Calculated properties

bare Ir(111) following iodine adsorption, 1.3 × 10¹⁴ cm⁻² I added, in-plane supercell area: 0.76 nm2 / r2SCAN+rVV10 (remark: from a provisional projection) / initial-state average ICOHP of the back bonds to Ir left unbroken, for surface Ir that gains 1 added I neighbors: -1.53 eV / mean ICOHP of remaining iridium–iridium back bonds after the modification at surface Ir attached to 1 added I: -1.44 eV
Si(OH)2F-OSi(OH)3 dissolved in water, pre-attack state, target bond denoted by the dash / B3LYP-D4/C-PCM / Si–O_LG distance (LG: leaving group): 1.609 Å
bare Mo(110), C atom (in C5H5; bonded to H and 2 C, and to Mo of the surface) of the adsorbed product of the step RuCp2 → Ru(C5H5)* + C5H5*, coverage 0.89 per nm² / RPBE ΔSCF on r2SCAN+rVV10 geometries (remark: its lab check passed, but had no case like this; the product may have lower forms) / EB(C 1s) (EF = 0, calibrated to one experimental line): 284.06 eV
low-density amorphous InGaZnO4 (4.75 g/cm³), metal with a share of the trapped electrons at an O vacancy holding one H (charge -1; with two electrons trapped on metals) / HSE06 on r2SCAN geometries (remark: such values missed their lab check; a learned potential made the glass; some sites may ionize in a larger cell; some sites aren't minima in HSE06; most sites are probably less stable than at charge +1) / gallium-71 quadrupolar coupling magnitude C_Q averaged across 5 sites where the atom is gallium: 24.9 MHz / ⁷¹Ga nuclear quadrupole coupling constant C_Q (smallest absolute value, 5 sites with Ga in that position): 10.1 MHz / ⁷¹Ga nuclear quadrupole coupling constant C_Q (largest absolute value, 5 sites with Ga in that position): 53.2 MHz / 1σ dispersion of the absolute quadrupole coupling constant C_Q of gallium-71 over 5 sites occupied by gallium: 17.8 MHz